TaMn4Rh [#216]; HSE06; density of states within about 0.2 eV of the Fermi level 0.526 states/eV per atom
LaRu2SiAs [#107], -1% biaxial strain in the (001) plane; optB88-vdW; density of states within about 0.2 eV of the Fermi level 0.463 states/eV per atom; energy relative to the unstrained cell 3.329 meV/atom; mean in-plane stress, positive in tension -2.806 GPa
W3Ni2 [#12]; HISS; density of states within about 0.2 eV of the Fermi level 0.339 states/eV per atom; shear modulus (Hill average) 122.9 GPa; Young's modulus (Hill average) 324.8 GPa; Poisson's ratio (Hill average) 0.321; longitudinal speed of sound in a polycrystal 5.320 km/s; transverse speed of sound in a polycrystal 2.730 km/s
TiMoCu [#129], +0.75% biaxial strain in the (100) plane; r2SCAN; density of states within about 0.2 eV of the Fermi level 0.493 states/eV per atom; Drude plasma energy (mean over directions) 4.535 eV; resistivity times mean free path, ρλ (mean over directions) 11.86 10⁻¹⁶ Ω m²; energy relative to the unstrained cell 1.719 meV/atom; mean in-plane stress, positive in tension 2.404 GPa